{"formula": "silicon vacancy close to the interface between a SiO2 overlayer and 4H-SiC(1-100)", "case": "distance to interface 1: 1.9 Å, within 4H-SiC, site coordination: 4 C", "xc": "HISS", "remark": "one site in one model; the same calculation in HSE06 missed its lab check", "-2/-3 CTL referenced to the 4H-SiC VBM [eV]": 3.48}